According to PBEsol on rescaled r2SCAN geometries, an Ar interstitial defect (Ar(i)) in cubic AlIr in Pm-3m (under 1 bar of Ar, if no compound forms) (remark: not checked against measurements; the real crystal is probably full of vacancies, unlike this ideal one; the small cell strains the interstitial, raising its energy) has a log10 of the equilibrium concentration of dissolved Ar in atoms per host atom at 100 °C of -196.2, a log10 of the equilibrium concentration of dissolved Ar in atoms per host atom at 400 °C of -111.7 and a log10 of the equilibrium concentration of dissolved Ar in atoms per host atom at 800 °C of -72.4.

At the DFT (r2SCAN) level, Ar trapped at a vacancy in Al in Fm-3m (vacancies in equilibrium, under 1 bar of Ar, if no compound forms) (remark: not checked against measurements) shows a log10 of the equilibrium concentration of dissolved Ar in atoms per host atom at 100 °C of -79.9, a log10 of the equilibrium concentration of dissolved Ar in atoms per host atom at 400 °C of -47.1 and a log10 of the equilibrium concentration of dissolved Ar in atoms per host atom at 800 °C of -31.9.

At the r2SCAN+rVV10 on rescaled r2SCAN geometries level, an Ar interstitial defect (Ar(i)) in cubic ZrN in Fm-3m (Ar takes a site of N and pushes that atom out, under 1 bar of Ar, if no compound forms) (remark: not checked against measurements; the small cell strains the interstitial, raising its energy) shows a log10 of the equilibrium concentration of dissolved Ar in atoms per host atom at 100 °C of -175.9, a log10 of the equilibrium concentration of dissolved Ar in atoms per host atom at 400 °C of -100.4 and a log10 of the equilibrium concentration of dissolved Ar in atoms per host atom at 800 °C of -65.4.